DFT results

Au₃Mg₂Y (space group P-3m1) by r2SCAN (remark: metallic, and in good metals electrons carry most of the heat) -> bulk over shear modulus 2.96, longitudinal sound speed 3.47 km/s, transverse sound speed 1.67 km/s, mean sound speed 1.88 km/s, Debye temperature 207 K, minimum lattice thermal conductivity 0.52 W/(m K)
Bi₂GaMg₄ (space group P1) by r2SCAN (remark: metallic, and in good metals electrons carry most of the heat) -> bulk over shear modulus 2.62, longitudinal sound speed 3.04 km/s, transverse sound speed 1.53 km/s, mean sound speed 1.72 km/s, Debye temperature 176 K, minimum lattice thermal conductivity 0.40 W/(m K)
ordered Bi₂Se₁.₅S₁.₅ (space group Pmc2₁) by r2SCAN+rVV10 -> bulk over shear modulus 2.11, longitudinal sound speed 2.83 km/s, transverse sound speed 1.52 km/s, mean sound speed 1.70 km/s, Debye temperature 170 K, minimum lattice thermal conductivity 0.37 W/(m K)
Ca₂Ba₃Si₂N₆ (space group C2/c) by r2SCAN -> bulk over shear modulus 2.35, longitudinal sound speed 5.28 km/s, transverse sound speed 2.75 km/s, mean sound speed 3.08 km/s, Debye temperature 355 K, minimum lattice thermal conductivity 0.90 W/(m K)
C₂₂H₂₄N₆O₁₂Zn₂ (space group P-1) by r2SCAN+rVV10 -> bulk over shear modulus 2.35, longitudinal sound speed 4.46 km/s, transverse sound speed 2.33 km/s, mean sound speed 2.60 km/s, Debye temperature 371 K, minimum lattice thermal conductivity 1.2 W/(m K)
MgCaSe₂ (space group P4/mmm) by r2SCAN -> bulk over shear modulus 1.47, longitudinal sound speed 5.29 km/s, transverse sound speed 3.16 km/s, mean sound speed 3.50 km/s, Debye temperature 363 K, minimum lattice thermal conductivity 0.79 W/(m K)
SrCdBi2 (space group I4/mmm) by r2SCAN+rVV10 (remark: metallic, and in good metals electrons carry most of the heat) -> bulk over shear modulus 1.57, longitudinal sound speed 2.90 km/s, transverse sound speed 1.70 km/s, mean sound speed 1.88 km/s, Debye temperature 179 K, minimum lattice thermal conductivity 0.36 W/(m K)
Al₄Nb₂Hf (space group I4/mmm) by r2SCAN (remark: metallic, and in good metals electrons carry most of the heat) -> bulk over shear modulus 1.50, longitudinal sound speed 6.39 km/s, transverse sound speed 3.79 km/s, mean sound speed 4.20 km/s, Debye temperature 482 K, minimum lattice thermal conductivity 1.2 W/(m K)